Q: What does LDA give for a MgLaCu(10-10) slab (P-62m, no. 189) (6.6 Å film)?
A: The work function is 3.08 eV.